First-principles data

According to HSE06+SOC, the AlGaN (Al content 75%)/GaN heterojunction on a (0001) GaN substrate has a band offset CBM(GaN) − CBM(Al0.75Ga0.25N) of -0.906 eV, a calculated bandgap of Al0.75Ga0.25N of 4.544 eV and a calculated bandgap of GaN of 3.223 eV.

At the r²SCAN+rVV10 with HSE06 band edges level, cubic La2Hf2O7(110)/K2NiF4-type Ba2ZrS4(110) shows a band offset VBM(La2Hf2O7) − VBM(Ba2ZrS4) of -1.40 eV and a band offset CBM(La2Hf2O7) − CBM(Ba2ZrS4) of 3.14 eV.

According to r²SCAN+rVV10, the cubic ZnSe(110)/cubic LaP(100) interface has a W_sep of 0.58 J/m², a shortest distance across the interface of 2.43 Å and a dipole potential step across the interface of 1.28 eV.

According to r²SCAN+rVV10, the Bi(0001)/Al-terminated 211 MAX-structured Nb2AlC(0001) interface has a W_sep of 1.09 J/m², a work of adhesion (capped at twice the metal surface energy) of 0.62 J/m², a Young's contact angle of 0 ° and an interfacial distance of 2.46 Å.

At the a dielectric-dependent hybrid+SOC level, SrHfO3/BiScO3 on KNbO3(001) shows a band offset VBM(SrHfO3) − VBM(BiScO3) of -1.336 eV, a calculated bandgap of SrHfO3 of 6.318 eV and a calculated bandgap of BiScO3 of 3.518 eV.

According to r²SCAN+rVV10 with HSE06 band edges, monoclinic Ga4GeO8(001)/cubic PbS(100) has a band offset VBM(Ga4GeO8) − VBM(PbS) of -4.40 eV.

According to r²SCAN+rVV10 with HSE06 band edges, Fd-3m SrPd2(111) on P-3m1 HfSe2(0001) (remark: this method failed a lab check: a barrier's change between two metals on one substrate) has an n-SBH of 0.17 eV and a p-SBH of 0.83 eV.

At the r²SCAN+rVV10 level, the trigonal Ca(OH)2(0001)/α-Ta(110) interface (remark: this method missed its lab check) shows an out-of-plane ε_∞ of the film of 2.49.